Sc4Co7Ge6 (Im-3m): calculated and measured properties

### Lattice constant a
| source | value | notes |
|---|---|---|
| LDA | 7.66 Å | calculated |
| PBE | 7.85 Å | calculated |
| lab | 7.85 Å | U4Re7Si6 type |